Simulation summary

- CaMnPdAs2 [I-4m2]: r2SCAN + spin-orbit coupling magnetic anisotropy energy (MAE) -0.12 meV per magnetic atom